First-principles data

Crystal	Symmetry	System	Method	Remark	Result
MoZrSeTe₃	P3m1	+2.25% [112̄0]/[0001] shear strain	DFT-LDA	-	density of states within about 0.4 eV of the Fermi level 0.358 states/eV per atom
V₆NiGe	Pm3̄	-	SevenNet-l3i5 (machine-learned potential)	-	lowest optical phonon at the zone centre (negative if imaginary) 134.4 cm⁻¹
PdCo₂AsTe	P2₁/m	-	r²SCAN	-	energy of formation -0.19 eV/atom
MgHg₂S₃	P3̄m1	-	PET-OMAD-S (machine-learned potential)	-	lowest optical phonon at the zone centre (negative if imaginary) -93.16 cm⁻¹
pyrite-type GeN₂	Pa3̄	[111] axis strained uniaxially by -2%	r²SCAN	-	median energy of the optical transitions 8.933 eV; energy relative to the unstrained cell 7.050 meV/atom; uniaxial stress, positive in tension -12.83 GPa
Y5CoHg4	P4/mmm	at 0.5 GPa	PBEsol+DMFT	-	largest lasting moment of a d shell in the paramagnet 0.731 μB; largest instantaneous moment of a d shell 1.597 μB; mass enhancement of the quasiparticles 1.355
La4Al2O	I4/mmm	-	GGA-PBEsol	without LO-TO splitting	top optical phonon 363 cm-1
TiMo	C2/m	-	optPBE-vdW	-	calculated band gap 0.00 eV